Calculated properties

formula, case, functional, remark, result
tetragonal P4mm PbTiO3(001) ferroelectric capacitor with Pt(001) electrodes under short-circuit boundary conditions, "17 cation planes thick, ending in TiO2, at -3% biaxial strain, fcc Pt strained to fit the film, abrupt single-domain model", r²SCAN+rVV10, the same calculation in HSE06 missed its lab check, electron barrier (interface that the polarization points away from) 1.41 eV; electron barrier (interface that the polarization points toward) 1.61 eV; hole barrier (interface that the polarization points away from) 0.70 eV; hole barrier (interface that the polarization points toward) 0.50 eV
MFM capacitor of tetragonal (P4mm) BaTiO3 (001) with its Ni-terminated NiAl(001) top and bottom electrodes shorted, "17 cation planes thick, ending in BaO, CsCl-type NiAl strained to fit the film, abrupt single-domain model", LDA on r²SCAN+rVV10 geometries, the same calculation in HSE06 missed its lab check; a band edge may be pinned at the Fermi level, electron barrier (interface that the polarization points away from) 0.49 eV; electron barrier (interface that the polarization points toward) 0.26 eV; hole barrier (interface that the polarization points away from) 1.28 eV; hole barrier (interface that the polarization points toward) 1.51 eV
tetragonal P4mm PbTiO3(001) ferroelectric capacitor with Pd(001) electrodes under short-circuit boundary conditions, "17 cation planes thick, ending in TiO2, fcc Pd strained to fit the film, abrupt single-domain model", PBEsol on r²SCAN+rVV10 geometries, "the same calculation in HSE06 missed its lab check; carriers spilled into the film in r2SCAN+rVV10, so barriers and fields reflect a pinned band edge, not the interface", electron barrier (interface that the polarization points away from) 0.86 eV; electron barrier (interface that the polarization points toward) -0.14 eV; hole barrier (interface that the polarization points away from) 0.80 eV; hole barrier (interface that the polarization points toward) 1.79 eV
polar o-phase (Pca21) ZrO2(001) with RuAl(110) top and bottom contacts shorted together, "8 cation planes thick, CsCl-type RuAl strained to fit the film, abrupt single-domain model, polarization counted from cubic fluorite", spin-polarized r²SCAN+rVV10 on geometries relaxed without spin, the same calculation in HSE06 missed its lab check, electron barrier (interface that the polarization points away from) 1.59 eV; electron barrier (interface that the polarization points toward) 1.78 eV; hole barrier (interface that the polarization points away from) 2.82 eV; hole barrier (interface that the polarization points toward) 2.63 eV
"short-circuited metal-insulator-metal stack of Mo(110), tetragonal P42/nmc ZrO2(100) and Mo(110)", "8 cation planes thick, clamped to the polar phase's lattice, pseudocubic indices, fourfold axis in the plane along the polar phase's long axis, bcc Mo strained to fit the film, abrupt single-domain model", PBEsol with a finer k-mesh on r²SCAN+rVV10 geometries, the same calculation in HSE06 missed its lab check, electron barrier (mean of both interfaces) 0.69 eV; hole barrier (mean of both interfaces) 3.35 eV
a shorted capacitor of polar (Pca21) HfO2 (001) between B-ended ZrB2(0001) electrodes, "8 cation planes thick, AlB2-type ZrB2 strained to fit the film, abrupt single-domain model, polarization counted from cubic fluorite", PBEsol with a finer k-mesh on r²SCAN+rVV10 geometries, the same calculation in HSE06 missed its lab check, electron barrier (interface that the polarization points away from) 2.16 eV; electron barrier (interface that the polarization points toward) 2.84 eV; hole barrier (interface that the polarization points away from) 2.33 eV; hole barrier (interface that the polarization points toward) 1.66 eV
a shorted capacitor of wurtzite AlN (0001) between TiN(110) electrodes, "8 cation planes thick, rock-salt TiN strained to fit the film, abrupt single-domain model", RPBE on r²SCAN+rVV10 geometries, the same calculation in HSE06 missed its lab check; the electrode is strained by up to 6.0%, electron barrier (interface that the polarization points away from) 3.12 eV; electron barrier (interface that the polarization points toward) 1.75 eV; hole barrier (interface that the polarization points away from) 1.17 eV; hole barrier (interface that the polarization points toward) 2.55 eV
a shorted capacitor of polar (Pca21) Hf0.5Zr0.5O2 (111) between Ru(0001) electrodes, "6 cation planes thick, ordered alloy, hcp Ru strained to fit the film, abrupt single-domain model, polarization counted from cubic fluorite, with 1/2 O added and 1/2 H added for each outermost cation at its top interface, polarized away from the top interface", r²SCAN+rVV10, the same calculation in HSE06 missed its lab check, electron barrier (interface that the polarization points away from) 2.33 eV; electron barrier (interface that the polarization points toward) 2.08 eV; hole barrier (interface that the polarization points away from) 2.26 eV; hole barrier (interface that the polarization points toward) 2.51 eV